DFT results

AgCuGa4 in P4/mmm | r²SCAN+rVV10 | D(E) averaged from about 0.2 eV below to about 0.2 eV above EF 0.273 states/eV per atom
CrMn3S6 in R-3, neutral Mn vacancy (site 2 of 2), 30-atom cell | DFT-PBEsol | average outward breathing displacement of the defect's nearest neighbours -0.025 angstrom | maximum change in position of a host atom 0.162 angstrom
Sc4AgAl3 in Pmmm | HSE12s | D(E) averaged from about 0.4 eV below to about 0.4 eV above EF 0.493 states/eV per atom
CsClF6(11-20) in R-3m, 14.3 Å thick film | SG4 | IP 7.63 eV
Ta4VN5 in P-6m2, neutral oxygen interstitial defect (O_i), supercell size: 40 atoms | r²SCAN+D3(BJ) | D(E) averaged from about 0.4 eV below to about 0.4 eV above EF 0.101 states/eV per atom
Ti2MoS6, sheet | DFT-PBEsol (remark: doubtful: the average over energy may be far from the value at the Fermi level itself, and can even change the other way) | D(E) averaged from about 0.4 eV below to about 0.4 eV above EF 0.604 states/eV per atom
Hf2TiSiC4(11-20) in P3m1, 8.5 Å thick film | optB88-vdW (remark: doubtful: it includes the strain energy of another functional's geometry) | surface formation energy 1.87 J m-2
Zr2N2O(1 0 0) in I4/mmm, 10.0 Å thick film | DFT (LDA) | IP 4.68 eV